DFT results

Q: What does r²SCAN+rVV10//rev-vdW-DF2 give for the CH3CH2OH + F → CH3CH2O + HF reaction with all species adsorbed on W(110) (remark: the same calculation in rev-vdW-DF2 missed its lab check; a lower minimum lies just before the saddle)?
A: The activation barrier from the separately adsorbed reactants is 0.39 eV.